WMoS4 (space group Pm) | PET-OMAD-S+D3(BJ) (machine-learned potential) | volume: 16.3 Å³ per atom